Calculated properties

[r2SCAN+D3(BJ)-ATM] Ag5Cu3 (I4mm): mean atomic volume = 15.0 Å³/atom